Computed values

Q: What does binary-encounter-Bethe (BEB) theory on G0W0 levels//ωB97X-D3(BJ) give for gaseous MoCl5(NHMe) (name: pentachloro(methylamido)molybdenum) (remark: not checked against measurements)?
A: The peak total electron-impact ionization cross section is 28.3 Å² and the electron energy at the peak of the ionization cross section is 69 eV.

Task: estimate the binary-encounter-Bethe (BEB) theory on Hartree-Fock orbitals with an ωB97M-V threshold result for gaseous SiMe(OEt)3 (name: triethoxy(methyl)silane) (remark: this method missed its lab check).
Answer: peak total electron-impact ionization cross section 25.2 Å²

Q: What does binary-encounter-Bethe (BEB) theory on G0W0 levels//ωB97X-D3(BJ) give for gaseous Ge(SiCl3)Cl3 (name: trichloro(trichlorosilyl)germane) (remark: this method missed its lab check)?
A: The peak total electron-impact ionization cross section is 25.3 Å².

Task: estimate the binary-encounter-Bethe (BEB) theory on Hartree-Fock orbitals with an ωB97M-V threshold result for gaseous BMe2(NMe2) (name: (dimethylamino)dimethylborane) (remark: this method missed its lab check).
Answer: peak total electron-impact ionization cross section 15.4 Å²

Task: estimate the binary-encounter-Bethe (BEB) theory on Hartree-Fock orbitals with an ωB97M-V threshold result for gaseous InO(OH) (name: hydroxooxoindium) (remark: this method missed its lab check).
Answer: peak total electron-impact ionization cross section 7.80 Å²

Q: What does binary-encounter-Bethe (BEB) theory on G0W0 levels//ωB97X-D3(BJ) give for gaseous CH3CHF (name: 1-fluoroethyl radical) (remark: this method missed its lab check)?
A: The peak total electron-impact ionization cross section is 6.46 Å².

Q: What does binary-encounter-Bethe (BEB) theory on G0W0 levels//ωB97X-D3(BJ) give for gaseous Co2(CO)8 (name: dicobalt octacarbonyl) (remark: not checked against measurements)?
A: The peak total electron-impact ionization cross section is 31.4 Å² and the electron energy at the peak of the ionization cross section is 101 eV.

Q: What does binary-encounter-Bethe (BEB) theory on G0W0 levels//ωB97X-D3(BJ) give for gaseous Te(SMe)2 (name: bis(methanethiolato)tellurium) (remark: this method missed its lab check)?
A: The peak total electron-impact ionization cross section is 20.4 Å².